DFT results

Cl at the Σ9 (111)/(-1-15)[1-10] asymmetric tilt grain boundary in fcc Cu, substituting for Cu, 3.01 solute atoms per nm² by DFT-r2SCAN (remark: a lower structure may exist; the solute changed the boundary's structure) → nearest-neighbour Cl–Cu spacing (minimum) 2.32 Å, nearest-neighbor Cl-Cl distance (shortest) 2.53 Å, q_Bader(Cl solute) -0.50 e, grain boundary expansion relative to the clean boundary, measured along the boundary normal 0.32 Å